Computed values

## pristine C54 TiSi2(001), C atom (bonded to 2 H, O and C) of intact adsorbed EtOH, adsorbed at a surface density of 0.64 × 10¹⁴ per cm²
RPBE ΔSCF on r2SCAN+rVV10 geometries results
remark: not checked against measurements; the thin slab distorts; the surface is metastable, as it has a lower form
core-level C 1s binding-energy shift (relative to C bonded to 2 H, O and C in gaseous EtOH, after adding the adsorbate-free surface's work function): -1.23 eV

## amorphous Al2O3 with 7.2 OH groups/nm², C atom (in a molecule with no bond to the surface; bonded to 3 F and C) of intact adsorbed CF3COOH, adsorbed at a surface density of 0.90 × 10¹⁴ per cm²
PBEsol ΔSCF on r2SCAN+rVV10 geometries results
remark: not checked against measurements; one small patch, and a learned potential made the glass; the surface is metastable, as it has a lower form; at best metastable, as a reacted form is lower
C 1s BE shift (reference: C attached to C and 3 F in CF3COOH vapor): -1.21 eV

## Si(100)-(2×1), with one Cl on each dimer atom, C atom (in C2HF3O2; bonded to 2 O and C, and to Si of the surface) of reacted CF3COOH (inserted into a surface Si-Si bond), coverage 0.85 per nm²
HSE06 ΔSCF on r2SCAN+rVV10 geometries results
remark: not checked against measurements; other products may be lower
C 1s BE shift (reference: C attached to C and 2 O in CF3COOH vapor): -3.39 eV

## bare CoSi2(111), ending in a Si-Co-Si trilayer, C atom (bonded to 2 H and C, and to Si of the surface; one of 2 alike) of intact adsorbed C2H4, coverage 0.91 per nm²
PBEsol ΔSCF on r2SCAN+rVV10 geometries results
remark: not checked against measurements
vacuum-referenced C 1s binding-energy shift (work function of the adsorbate-free surface added) vs. gas-phase C2H4 (C bonded to 2 H and C): -2.08 eV

## dried amorphous SiO2 substrate with exposed, strained silicon sites and 1.4 × 10¹⁴ free OH groups per cm², C atom (in C3H7Cl2Si; bonded to 2 H and 2 C) of reacted Si(nPr)Cl3 (split into C3H7Cl2Si (on O) and Cl (on Si)), adsorbed at a surface density of 0.69 × 10¹⁴ per cm²
r2SCAN ΔSCF on r2SCAN+rVV10 geometries results
remark: not checked against measurements; one small patch, and a learned potential made the glass; the surface is metastable, as it has a lower form; other products may be lower
core-level C 1s binding-energy shift (relative to C bonded to 2 H and 2 C in gaseous Si(nPr)Cl3): -0.38 eV
initial-state part of the C 1s shift (relative to C bonded to 2 H and 2 C in gaseous Si(nPr)Cl3): 0.15 eV
final-state (screening) part of the C 1s shift (relative to C bonded to 2 H and 2 C in gaseous Si(nPr)Cl3): -0.53 eV

## bare (110)-oriented molybdenum surface, C atom (bonded to H, 2 C and Mo, and to Mo of the surface; C-C 1.43 to 1.48 Å, C-Mo 2.24 Å, C-surface Mo 2.32 Å) of intact adsorbed Mo(C6H6)2, adsorbed at a surface density of 0.89 × 10¹⁴ per cm²
RPBE ΔSCF on r2SCAN+rVV10 geometries results
remark: not checked against measurements; partly dissociated, with a bond stretched by over 18%; at best metastable, as a reacted form is lower
core-level C 1s binding-energy shift (relative to C bonded to H, 2 C and Mo in gaseous Mo(C6H6)2, after adding the adsorbate-free surface's work function): -0.74 eV

## bare (0001)-oriented ruthenium surface, C atom (in C9H9O3Ru; bonded to 3 C and Ru, and to Ru of the surface) of the adsorbed product of the step Ru(dmbd)(CO)3 → C9H9O3Ru* + H* (Ru(dmbd)(CO)3 dissociates at a C-H bond of one of the diene's methyls; dmbd = 2,3-dimethylbutadiene), adsorbed at a surface density of 0.99 × 10¹⁴ per cm²
PBEsol ΔSCF on r2SCAN+rVV10 geometries results
remark: not checked against measurements; the product may have lower forms
core-level C 1s binding-energy shift (relative to C bonded to 3 C and Ru in gaseous Ru(dmbd)(CO)3, after adding the adsorbate-free surface's work function): -0.84 eV

## hydroxylated monoclinic HfO2(-111), with 2.3 terminal OH and 2.3 bridging OH per nm², C atom (bonded to 3 H and C; one of 6 alike) of intact adsorbed SiH2(NHtBu)2, coverage 0.76 per nm²
HSE06 ΔSCF on r2SCAN+rVV10 geometries results
remark: not checked against measurements
core-level C 1s binding-energy shift (relative to C bonded to 3 H and C in gaseous SiH2(NHtBu)2): -0.73 eV

## Ir(111) slab with a p(2×2) array of O adatoms in threefold fcc positions (¼ monolayer), C atom (bonded to 3 H and N; one of 3 alike) of intact adsorbed NMe3, adsorbed at a surface density of 0.98 × 10¹⁴ per cm²
RPBE ΔSCF on r2SCAN+rVV10 geometries results
remark: not checked against measurements
core-level C 1s binding-energy shift (relative to C bonded to 3 H and N in gaseous NMe3, after adding the adsorbate-free surface's work function): -0.62 eV

## bare, unpassivated (110) RuAl, C atom (in C8H10O2Ru; bonded to O and Ru, and to 2 Ru and Al of the surface; one of 2 alike) of reacted tricarbonyl(2,3-dimethylbutadiene)ruthenium (split into C8H10O2Ru (on Al and Ru) and CO (on Ru)), adsorbed at a surface density of 1.00 × 10¹⁴ per cm²
PBEsol ΔSCF on r2SCAN+rVV10 geometries results
remark: not checked against measurements; other products may be lower
C 1s XPS chemical shift vs. C bonded to O and Ru in the free Ru(dmbd)(CO)3 molecule, corrected by adding the bare surface's work function: -2.80 eV

## 4H-SiC(11-20) with an overlayer of SiO2, C atom (bonded to 1 O at 1.45 Å and 3 Si at 1.86 to 1.92 Å; 2.2 Å from the defect's centre; 0.7 Å into the 4H-SiC from the interface) at a Si dangling bond (backed by three C) with added F (charge 0; 0.2 Å into the 4H-SiC from the interface) in a stack
r2SCAN ΔSCF on HSE06 geometries results
remark: atoms' shifts narrowly missed their lab check; one small model of the interface
C 1s chemical shift relative to the same atom in the absence of the defect: 0.04 eV

## amorphous Si3N4 with NH2 and NH surface densities of 4.3 and 4.3 nm⁻², respectively, C atom (in C5HF6O2, which has no bond to the surface; bonded to O and 2 C; one of 2 alike) of reacted hexafluoroacetylacetone (enol) (split into C5HF6O2 (with no bond to the surface) and H (on N)), adsorbed at a surface density of 0.86 × 10¹⁴ per cm²
PBEsol ΔSCF on r2SCAN+rVV10 geometries results
remark: not checked against measurements; one small patch, and a learned potential made the glass; the surface is metastable, as it has a lower form; other products may be lower; less sure, as electrons probably drifted into a level that the hole pulls down
BE(C 1s) minus that of C bonded to O and 2 C in H(hfac) gas with non-H neighbors at 1.23, 1.43 and 1.54 Å: -3.27 eV